DFT results

[Boltzmann equation in r2SCAN+rVV10] SrGa₄Se₇ (strontium gallium selenide) [Pmn2₁]: share of the lattice thermal conductivity that is tunnelling between modes at 300 K by the Boltzmann equation in r2SCAN = 15.55 %, ratio of the best direction's lattice thermal conductivity to the worst's at 300 K by the Boltzmann equation in r2SCAN = 2.05, lattice thermal conductivity in its worst direction at 300 K by the Boltzmann equation in r2SCAN = 0.59 W/(m K), mean width of the phonons, as a share of their frequency, at 300 K by the Boltzmann equation in r2SCAN = 2.08 %, mean lattice thermal conductivity at 300 K by the Boltzmann equation in r2SCAN = 0.97 W/(m K), mean lattice thermal conductivity in r2SCAN with dispersion forces at 300 K in grains of 20 nm = 0.574 W/(m K)
[Boltzmann equation in r2SCAN] CaSiTeO6 [P312]: share of the lattice thermal conductivity that is tunnelling between modes at 300 K by the Boltzmann equation in r2SCAN = 1.30 %, ratio of the best direction's lattice thermal conductivity to the worst's at 300 K by the Boltzmann equation in r2SCAN = 2.82, lattice thermal conductivity in its worst direction at 300 K by the Boltzmann equation in r2SCAN = 6.17 W/(m K), mean width of the phonons, as a share of their frequency, at 300 K by the Boltzmann equation in r2SCAN = 0.86 %, mean lattice thermal conductivity in r2SCAN at 300 K = 13.6 W/(m K)